1. ordered Hf$_{0.25}$Zr$_{0.75}$Au$_{2}$ [Immm]: r²SCAN average volume per atom 19 Å^3/atom
2. TaNiIr$_{2}$ [I$\bar{4}$m2]: GGA-PBEsol average volume per atom 14 Å^3/atom
3. Ba2NiCd [R3m]: HSE average volume per atom 40 Å^3/atom
4. Ni3AgAu2In6 [R-3], +3% biaxial strain in the (0001) plane: HSE average volume per atom 21 Å^3/atom
5. Lu$_{2}$SiSe [R$\bar{3}$m]: r2SCAN+D3(BJ)-ATM average volume per atom 23 Å^3/atom
6. HfZrAg [I4mm]: PET-OMat-S (machine-learned potential) average volume per atom 21 Å^3/atom
7. SnPb$_{5}$Si$_{2}$ [I$\bar{4}$]: vdW-DF-cx average volume per atom 35 Å^3/atom
8. KSnO$_{3}$ [P4mm]: HSE average volume per atom 17 Å^3/atom
9. Al3SbTe2 [C2/m]: HISS average volume per atom 24 Å^3/atom
10. AlSiSe [R$\bar{3}$m]: LDA average volume per atom 23 Å^3/atom
11. Ag$_{2}$CdGeSe$_{3}$Te [Cm], (010)-plane biaxial strain: -0.8%: PET-OMat-S (machine-learned potential) average volume per atom 29 Å^3/atom
12. Ta2Mo [C2/m]: LDA average volume per atom 16 Å^3/atom
13. ordered Al$_{2}$Se$_{0.5}$S$_{2.5}$ [P1]: GGA-PBEsol average volume per atom 22 Å^3/atom
14. Cu$_{3}$AsSe$_{4}$ [P$\bar{4}$3m]: GGA-PBEsol average volume per atom 21 Å^3/atom
15. B$_{6}$N$_{5}$P [Pmm2]: MS0 average volume per atom 7 Å^3/atom
16. ordered PtS$_{1.5}$Te$_{0.5}$ [P3m1], (0001)-plane biaxial strain: +1.5%: HSE06+D3(BJ) average volume per atom 18 Å^3/atom
17. InGa$_{2}$BAs$_{4}$ [R3m], (0001)-plane biaxial strain: -1.6%: GGA-PBEsol average volume per atom 21 Å^3/atom
18. CsLaO$_{2}$ [P6$_{3}$/mmc]: r²SCAN average volume per atom 21 Å^3/atom
19. ordered Cd$_{0.75}$Zn$_{0.25}$Se [R3m], at p = 2 GPa: GGA-PBEsol average volume per atom 26 Å^3/atom
20. Ba2PbF6 [Immm], -0.8% biaxial strain in the (010) plane: MS-B86bl average volume per atom 20 Å^3/atom
21. Li$_{2}$TeIBr$_{5}$ [Cm], -1% [100] uniaxial strain: PBEsol+D3(BJ) average volume per atom 26 Å^3/atom
22. SiSbSe$_{3}$ [R$\bar{3}$]: r2SCAN+D3(BJ) average volume per atom 26 Å^3/atom
23. LaMg$_{6}$Al$_{2}$ [P4/mmm]: GGA-PBEsol average volume per atom 23 Å^3/atom
24. CsReCl$_{6}$ [R$\bar{3}$]: PET-OMat-S (machine-learned potential) average volume per atom 32 Å^3/atom
25. IrCoAl$_{2}$ [Fm$\bar{3}$m]: LDA average volume per atom 12 Å^3/atom
26. Zr3Se5Te [P3m1]: r2SCAN+D3(BJ) average volume per atom 26 Å^3/atom
27. AuCu$_{2}$Zn [Pmmm]: GGA-PBEsol average volume per atom 13 Å^3/atom
28. SrPdAuSiGe [C2]: GAM average volume per atom 20 Å^3/atom
29. Y$_{3}$PS$_{2}$ [P$\bar{3}$m1]: optPBE-vdW average volume per atom 22 Å^3/atom
30. Ag$_{2}$Al$_{2}$SSe$_{3}$ [C2], +1.2% [100] uniaxial strain: LDA average volume per atom 23 Å^3/atom
31. RbLiGeF$_{6}$ [P312]: r2SCAN+D3(BJ)-ATM average volume per atom 15 Å^3/atom
32. ordered MgS$_{0.5}$Se$_{0.5}$ [R$\bar{3}$m]: WC average volume per atom 19 Å^3/atom